Calculated properties

Calculations on Ta4W (space group R-3m) (-1.5% uniaxial strain along [11-20]) with DFT (PBEsol) (remark: without LO-TO splitting) yield a highest phonon wavenumber at q = 0 (without LO–TO splitting) of 178 1/cm.

Calculations on LaAuSb2 (space group P4/nmm, No. 129) with r2SCAN meta-GGA (remark: without LO-TO splitting) yield a highest phonon wavenumber at q = 0 (without LO–TO splitting) of 151 1/cm.

Calculations on La2AuZn (space group Pm, No. 6) with MACE-MPA-0 (machine-learned potential) (remark: doubtful; without LO-TO splitting) yield a highest phonon wavenumber at q = 0 (without LO–TO splitting) of 126 1/cm.

With rVV10, we obtain for CdSbO2F (space group P21/m, No. 11) (ε_biax = +1% in the (100) plane) (remark: without LO-TO splitting) a highest phonon wavenumber at q = 0 (without LO–TO splitting) of 609 1/cm.

With DFT (PBEsol), we obtain for RhCu2Al (space group F-43m, No. 216) (remark: without LO-TO splitting) a highest phonon wavenumber at q = 0 (without LO–TO splitting) of 306 1/cm.

With PET-OMat-S (machine-learned potential), we obtain for RhPt2Zn4 (space group I4/mmm, No. 139) (remark: doubtful: it relaxed to a cell whose proportions differ from the given one's by over 8%; without LO-TO splitting) a highest phonon wavenumber at q = 0 (without LO–TO splitting) of 239 1/cm.

Calculations on ScZnPO (space group R-3m, No. 166) with r2SCAN meta-GGA (remark: without LO-TO splitting) yield a highest phonon wavenumber at q = 0 (without LO–TO splitting) of 540 1/cm.

Calculations on MgCdHg4Te6 (space group P3m1, No. 156) (+1.5% (0001) biaxial strain, out-of-plane dimension fixed) with r2SCAN meta-GGA (remark: without LO-TO splitting) yield a highest phonon wavenumber at q = 0 (without LO–TO splitting) of 247 1/cm.

Calculations on mohite (dicopper tin trisulfide) (+0.5% [001] uniaxial strain) with r2SCAN meta-GGA (remark: without LO-TO splitting) yield a highest phonon wavenumber at q = 0 (without LO–TO splitting) of 354 1/cm.

Calculations on ZrRhNiZn (space group F-43m) with DFT (PBEsol) (remark: without LO-TO splitting) yield a highest phonon wavenumber at q = 0 (without LO–TO splitting) of 213 1/cm.

With DFT (PBEsol), we obtain for LN-type zinc metastannate (+4.5% [1-100] uniaxial strain, lateral dimensions fixed) (remark: without LO-TO splitting) a highest phonon wavenumber at q = 0 (without LO–TO splitting) of 625 1/cm.

With DFT (PBEsol), we obtain for HgAl4Sb4S (space group R3m, No. 160) (remark: without LO-TO splitting) a highest phonon wavenumber at q = 0 (without LO–TO splitting) of 436 1/cm.